Computed values

α-cristobalite SiO2(101) with a surface fluorine density of 4.9 nm⁻², etch step (*O)SiF3 + HF(g) + HF(g) → *OH + HF(g) + SiF4(g) (HF breaking the last Si-O back bond, with a second HF as the proton's relay; once the site has reacted with 2 HF), 1.63 nm² cell by r2SCAN+rVV10 (remark: charges from the smooth valence density) -> Bader charge of the reacting Si atom at the transition state 3.29 e, Bader charge of the reacting O atom at the transition state -1.55 e